DFT results

Calculations on BaHSeTeY (Pmmm) with PET-OMAD-S (machine-learned potential) yield an alloy formation enthalpy from the P4/mmm parent compounds BaYSe2H and BaYTe2H of 20.26 meV/atom.